Formula & Space group & Case & Method & Energy relative to the zinc blende structure [meV/atom] \\
\hline
B1 cadmium monosulfide & - & relaxed from the rocksalt structure & PBE+D3(BJ) & 48.27 \\
wurtzite BP & P63mc & - & GFN1-xTB (tight binding) & 18.66 \\